Computed values

With r2SCAN+U+rVV10, we obtain for MoP<sub>5</sub>O<sub>15</sub> [P2<sub>1</sub>/m] a density of states effective mass for electrons of 21 mₑ, an effective DOS N<sub>c</sub> (T = 300 K) of 2.4e+21 cm⁻³, an energy of the next same-spin conduction band above the lowest conduction band of 0.00 eV, an opposite-spin CB edge relative to the overall CB minimum of 1.51 eV, an effective mass (holes) of 12 mₑ and an in-plane hole effective mass m*<sub>h</sub>,∥ of 21 mₑ. With r2SCAN+U+rVV10, we obtain for LiMnInBr<sub>4</sub> [P2<sub>1</sub>/m] a density of states effective mass for electrons of 2.9 mₑ, an effective DOS N<sub>c</sub> (T = 300 K) of 1.2e+20 cm⁻³, an energy of the next same-spin conduction band above the lowest conduction band of 0.00 eV, an effective mass (holes) of 1.6 mₑ, a m<sub>dh</sub>* of 3.1 mₑ and a valence band effective density of states N<sub>v</sub> at 300 K of 1.4e+20 cm⁻³. With r2SCAN+rVV10, we obtain for TaHTeSe [R3m] a density of states effective mass for electrons of 1.7 mₑ, an effective DOS N<sub>c</sub> (T = 300 K) of 5.4e+19 cm⁻³, an energy distance from the lowest conduction band to the next of 0.94 eV, an effective mass (holes) of 0.75 mₑ, a m<sub>dh</sub>* of 2.3 mₑ and a valence band effective density of states N<sub>v</sub> at 300 K of 9e+19 cm⁻³. With r²SCAN, we obtain for In2AlP3 [I-4m2] a density of states effective mass for electrons of 0.16 mₑ, an effective DOS N<sub>c</sub> (T = 300 K) of 1.6e+18 cm⁻³, an energy distance from the lowest conduction band to the next of 0.37 eV, an effective mass (holes) of 0.45 mₑ, a m<sub>dh</sub>* of 1.0 mₑ and a valence band effective density of states N<sub>v</sub> at 300 K of 2.6e+19 cm⁻³.